Computed values

- bare (100)-oriented germanium surface with asymmetric dimers in a primitive (2×2) pattern, O atom (in O2; bonded to O, and to Ge of the surface; one of 2 alike) of reacted O3 (split into O (on Ge) and O2 (on Ge)), coverage 0.78 per nm²: r2SCAN ΔSCF on r2SCAN+rVV10 geometries (remark: not checked against measurements; other products may be lower; less sure, as electrons probably drifted into a level that the hole pulls down) BE(O 1s) − BE(O 1s, O bonded to O in O$_{3}$ gas) -5.65 eV, O 1s final-state shift with respect to O bound to O in gas-phase O$_{3}$ -3.69 eV
- ionizing collision of an electron with a free PCl$_{4}$ molecule producing PCl$_{3}$ + Cl⁺ + 2e: CCSD(T)//ωB97X-D3(BJ) (remark: not checked against measurements) thermochemical threshold at 0 K 13.73 eV
- SiO2 on 3C-SiC(001), C atom (bonded to 4 Si at 1.85 to 1.89 Å; 1.8 Å into the 3C-SiC from the interface) in a stack: PBEsol ΔSCF on HSE06 geometries (remark: atoms' shifts narrowly missed their lab check; one small model of the interface) core-level C 1s binding-energy shift (relative to the mean line inside the 3C-SiC) 0.00 eV, initial-state part of the C 1s shift (relative to the mean line inside the 3C-SiC) -0.18 eV, final-state (screening) part of the C 1s shift (relative to the mean line inside the 3C-SiC) 0.18 eV
- wurtzite GaN [P63mc], Sr on Ga's site, net spin 2 μB at charge +1 and 1 μB at charge 0: DD-r2SCAN + one-dimensional multiphonon theory with HSE06 coupling (remark: the carrier changes its orbital on the way; from an extrapolated curve; such values missed their lab check badly, and real capture can be far faster) direct multiphonon hole capture cross-section at 300 K, charge state 0 7.1e-15 cm²
- bare Ru(0001), ordered monolayer of the sulfonic acid C18H38O3S (R-SO3H → RSO3* + ½ H2, R = octadecyl), 3.97 molecules per nm², 1 per cell: optB88-vdW on rev-vdW-DF2 geometries (remark: this kind of calculation missed its lab check; such changes were mostly too negative; noisy by about 0.05 eV) work-function modification Δϕ due to the coating -2.85 eV
- a-InGaZnO$_{4}$ (6.9 OH/nm²), O atom (bonded to O, and to Ga of the surface) of intact adsorbed O3, coverage 0.86 per nm²: r2SCAN ΔSCF on r2SCAN+rVV10 geometries (remark: its lab check passed, but had no case like this; one small patch, and a learned potential made the glass; the surface is metastable, as it has a lower form; a bond of the surface opens) O 1s core-electron binding energy (CEBE) from the adsorbate-free substrate's vacuum level on a scale anchored to one measured line 536.57 eV, E$_{B}$(O 1s) − E$_{B}$(substrate O 1s) 2.03 eV, O 1s BE shift from the substrate line (initial-state part only) 1.26 eV, O 1s final-state shift vs. the substrate line 0.77 eV
- monoclinic hafnia [#14], La$_{\mathrm{Hf}}$ center, charge -1, no free-carrier scattering, 1e20 defects/cm³, averaged over directions: PBEsol (partly with r2SCAN force constants) + T-matrix and Boltzmann transport (remark: the same calculation in r2SCAN missed its lab check on dopants that give free carriers; the defect's scattering is probably a little low; the host's anharmonic force constants fit less well than usual) lattice thermal conductivity at 300 K with defect scattering from force-constant changes only 10.9 W/mK
- a-InGaZnO (In:Ga:Zn = 4:1:1), O atom (bonded to 3 In and 1 Zn; to 2 In and 1 Zn without the defect; 3.03 Å from the defect) at an O vacancy (charge +2; the missing O was bonded to 3 In and 1 Zn; nearest metals In at 2.4 Å, In at 2.6 Å, Zn at 2.6 Å, In at 2.7 Å and In at 3.3 Å): r²SCAN (remark: not checked against measurements; a learned potential made the glass; without the cell's charged background, about 0.2 eV higher per unit of positive charge; with the core hole its sign may differ) initial-state chemical shift of the O 1s binding energy from its mean in the defect-free film 0.05 eV, initial-state oxygen 1s core-electron binding energy minus that of the same atom without the defect 0.50 eV
- surface reaction SiClN(CH$_{3}$)$_{2}$(ad) → N(CH$_{3}$)$_{2}$(ad) + SiCl(ad) on Si-terminated TiSi$_{2}$(021) (C49 phase, axis order a < c < b): harmonic transition-state theory on rev-vdW-DF2 (remark: this method missed its lab check on barriers) log10 of the forward rate coefficient in s⁻¹ at 200 °C 10.6, log10 of the forward rate coefficient in s⁻¹ at 300 °C 11.1, log10 of the forward rate coefficient in s⁻¹ at 400 °C 11.4, log10 of the reverse rate constant in s⁻¹ at 300 °C, per site at unit coverages 7.3
- hydroxylated α-cristobalite SiO$_{2}$(101) (single silanols, 4.9 OH/nm²), O atom (in C6H20GeHfN3O3; bonded to H and Ge; donating an H bond to N; one of 2 alike) of the adsorbed product of the step Ge-O-H* + Hf(NMe2)4 → Ge-O-Hf(NMe2)3* + HNMe2 (earlier: GeCl4 binds at O-H and loses Cl as HCl, then H2O replaces the grafted group's Cl with OH, releasing HCl (three times)), coverage 0.61 per nm²: HSE06 ΔSCF on r2SCAN+rVV10 geometries (remark: not checked against measurements; the product may have lower forms) XPS chemical shift of O 1s vs. O bonded to 2 H in H$_{2}$O(g) -2.71 eV
- surface-hydroxylated anatase TiO$_{2}$(001) (4.7 OH_t/nm²), Ti atom (in C6H15O3Ti; bonded to 3 O, and to 2 O of the surface) of the adsorbed product of the step O-Ti(OiPr)3* + H2O → O-Ti(OH)(OiPr)2* + iPrOH (earlier: Ti(OiPr)4 binds at O-H and loses OiPr as iPrOH), coverage 0.78 per nm²: PBEsol ΔSCF on r2SCAN+rVV10 geometries (remark: not checked against measurements; the real surface's full reconstruction is left out; the product may have lower forms; less sure for a transition metal in a compound) core-level Ti 2p3/2 binding-energy shift (relative to Ti bonded to 4 O in gaseous Ti(OiPr)4) 0.66 eV
- C5Me5H adsorbed on bare Cu(111), coverage 1.14 per nm², intact: r2SCAN+rVV10 deformation energy of the surface 0.02 eV, molecular deformation energy on adsorption 0.07 eV, interaction energy of the deformed adsorbate and surface -1.26 eV, nonlocal vdW term of the adsorption energy -0.77 eV
- single H substituting for one O in amorphous In–Zn oxide of composition In:Zn = 1:5, charge +1, with H bonded to Zn at 1.76 Å, Zn at 1.78 Å, Zn at 1.97 Å, and 2.75 Å from the nearest O: r²SCAN (remark: a learned potential made the glass; this method's wavenumbers just missed their lab check) top harmonic frequency among the H vibrations 1293 1/cm, Bader charge on H -0.48 e
- In$_{2}$O$_{3}$ (amorphous), O atom (bonded to 4 In at 2.13 to 2.30 Å), defect-free, quenched sample 4: r²SCAN (remark: such values missed their lab check; a learned potential made the glass) ¹⁷O quadrupole coupling constant (C_Q) -1.72 MHz, asymmetry η$_{Q}$ of the quadrupole coupling tensor 0.34
- Si–F bond rupture in liquid water by H2O attack on Si(SiH$_{3}$)$_{3}$–F (a model cluster for halogen-etched Si), 3 further explicit waters, in pure water, associative path: ωB97M-V/SMD//B3LYP-D4 (remark: this method missed its lab check) activation free energy at 25 °C (largest rise from the reactants or any earlier minimum) 77.9 kJ mol⁻¹, log10 of the Eyring rate constant per bond (s⁻¹) in pure water at 25 °C -0.9
- α-aluminium fluoride [#167], B$_{\mathrm{Al}}$ center: r²SCAN distance between B and its nearest neighbor F in the +1 charge state 1.38 Å, B dopant offset from the lattice site at q = +1 0.62 Å, distance between B and its nearest neighbor F in the 0 charge state 1.39 Å, B dopant offset from the lattice site at q = 0 0.56 Å, distance between B and its nearest neighbor F in the -1 charge state 1.47 Å, B dopant offset from the lattice site at q = -1 0.57 Å